Calculated properties

We ran DFT (r2SCAN) on ordered CdTe0.25S0.75 [P-43m] and found that its ε_elec from r2SCAN is 6.12.
When TlNbOI4 [C2] is calculated with DFT (r2SCAN), the ε_elec from r2SCAN is 7.82.
When Li3Bi3Si2O10 [Pc] is calculated with DFT (r2SCAN), the ε_elec from r2SCAN is 4.00.
When Sr2OCl2 [Ibam] is calculated with DFT (r2SCAN), the ε_elec from r2SCAN is 2.94.